Calculated properties

According to r2SCAN ΔSCF on r2SCAN+rVV10 geometries, a C atom (in C8H21HfN2O2; bonded to 3 H and C; one of 2 alike) of the adsorbed product of the step O-Hf(NEtMe)3* + glycol → O-Hf(NEtMe)2(OCH2CH2OH)* + HNEtMe (earlier: Hf(NEtMe)4 binds at O-H and loses NEtMe as HNEtMe) on α-cristobalite SiO₂(101) with 4.9 Q³ silanols/nm² (at a coverage of 0.61/nm²) (remark: not checked against measurements; the product may have lower forms) has a BE(C 1s) − BE(C 1s of C bonded to 3 H and one C in Hf(NEtMe)4 gas) of -0.21 eV, an initial-state part of the C 1s shift (relative to C bonded to 3 H and C in gaseous Hf(NEtMe)4) of 0.40 eV and a final-state (screening) part of the C 1s shift (relative to C bonded to 3 H and C in gaseous Hf(NEtMe)4) of -0.61 eV.